Calculated properties

Calculations on PtF$_{5}$ (C2/c) with r2SCAN+rVV10 yield a B/G ratio of 1.66, a longitudinal elastic wave velocity (v$_{l}$) of 2.84 km/s, a speed of sound (transverse waves) of 1.64 km/s, a Debye-averaged speed of sound of 1.82 km/s, a Debye temperature θ$_{D}$ of 234 K and a glass limit of κ$_{lat}$ of 0.63 W/mK.
With DFT (r2SCAN), we obtain for Au$_{3}$ScO$_{6}$ (P$\bar{1}$) a B/G ratio of 3.01, a longitudinal elastic wave velocity (v$_{l}$) of 4.36 km/s, a speed of sound (transverse waves) of 2.09 km/s, a Debye-averaged speed of sound of 2.35 km/s, a Debye temperature θ$_{D}$ of 294 K and a glass limit of κ$_{lat}$ of 0.84 W/mK.
With DFT (r2SCAN), we obtain for Rh4Sn3P (Pm) (remark: metallic, and in good metals electrons carry most of the heat) a B/G ratio of 2.96, a longitudinal elastic wave velocity (v$_{l}$) of 4.57 km/s, a speed of sound (transverse waves) of 2.21 km/s, a Debye-averaged speed of sound of 2.48 km/s, a Debye temperature θ$_{D}$ of 285 K and a glass limit of κ$_{lat}$ of 0.74 W/mK.
With DFT (r2SCAN), we obtain for Ba$_{4}$SrCa$_{4}$ (I4/mmm) (remark: metallic, and in good metals electrons carry most of the heat) a B/G ratio of 2.04, a longitudinal elastic wave velocity (v$_{l}$) of 2.61 km/s, a speed of sound (transverse waves) of 1.42 km/s, a Debye-averaged speed of sound of 1.59 km/s, a Debye temperature θ$_{D}$ of 124 K and a glass limit of κ$_{lat}$ of 0.21 W/mK.
With DFT (r2SCAN), we obtain for Fe7GaN2 (Fm-3m) (remark: metallic, and in good metals electrons carry most of the heat) a B/G ratio of 2.79, a longitudinal elastic wave velocity (v$_{l}$) of 6.26 km/s, a speed of sound (transverse waves) of 3.08 km/s, a Debye-averaged speed of sound of 3.46 km/s, a Debye temperature θ$_{D}$ of 464 K and a glass limit of κ$_{lat}$ of 1.4 W/mK.
Calculations on LaFeC (Fmmm) with r2SCAN+rVV10 (remark: metallic, and in good metals electrons carry most of the heat) yield a B/G ratio of 2.67, a longitudinal elastic wave velocity (v$_{l}$) of 3.97 km/s, a speed of sound (transverse waves) of 1.98 km/s, a Debye-averaged speed of sound of 2.22 km/s, a Debye temperature θ$_{D}$ of 258 K and a glass limit of κ$_{lat}$ of 0.67 W/mK.
Calculations on Ba$_{2}$Cu$_{3}$As$_{4}$ (Ibam) with DFT (r2SCAN) (remark: metallic, and in good metals electrons carry most of the heat) yield a B/G ratio of 1.81, a longitudinal elastic wave velocity (v$_{l}$) of 4.09 km/s, a speed of sound (transverse waves) of 2.31 km/s, a Debye-averaged speed of sound of 2.56 km/s, a Debye temperature θ$_{D}$ of 272 K and a glass limit of κ$_{lat}$ of 0.61 W/mK.
With DFT (r2SCAN), we obtain for LiCa$_{2}$ReN$_{4}$ (P2$_{1}$/m) a B/G ratio of 2.78, a longitudinal elastic wave velocity (v$_{l}$) of 5.25 km/s, a speed of sound (transverse waves) of 2.59 km/s, a Debye-averaged speed of sound of 2.91 km/s, a Debye temperature θ$_{D}$ of 366 K and a glass limit of κ$_{lat}$ of 1.0 W/mK.
Calculations on ScRhZn$_{4}$ (F$\bar{4}$3m) with DFT (r2SCAN) yield a B/G ratio of 1.56, a longitudinal elastic wave velocity (v$_{l}$) of 5.59 km/s, a speed of sound (transverse waves) of 3.28 km/s, a Debye-averaged speed of sound of 3.64 km/s, a Debye temperature θ$_{D}$ of 446 K and a glass limit of κ$_{lat}$ of 1.1 W/mK.
With DFT (r2SCAN), we obtain for Ti$_{6}$Sn$_{2}$Sb (P$\bar{6}$2m) (remark: metallic, and in good metals electrons carry most of the heat) a B/G ratio of 2.71, a longitudinal elastic wave velocity (v$_{l}$) of 5.30 km/s, a speed of sound (transverse waves) of 2.64 km/s, a Debye-averaged speed of sound of 2.96 km/s, a Debye temperature θ$_{D}$ of 330 K and a glass limit of κ$_{lat}$ of 0.83 W/mK.
Calculations on LiC$_{2}$HO$_{4}$·H$_{2}$O (P1) with DFT (r2SCAN) yield a B/G ratio of 1.87, a longitudinal elastic wave velocity (v$_{l}$) of 5.57 km/s, a speed of sound (transverse waves) of 3.11 km/s, a Debye-averaged speed of sound of 3.46 km/s, a Debye temperature θ$_{D}$ of 493 K and a glass limit of κ$_{lat}$ of 1.5 W/mK.
Calculations on (NF$_{4}$)(BF$_{4}$) (Pbcm) with r2SCAN+rVV10 yield a B/G ratio of 2.22, a longitudinal elastic wave velocity (v$_{l}$) of 3.56 km/s, a speed of sound (transverse waves) of 1.89 km/s, a Debye-averaged speed of sound of 2.11 km/s, a Debye temperature θ$_{D}$ of 277 K and a glass limit of κ$_{lat}$ of 0.80 W/mK.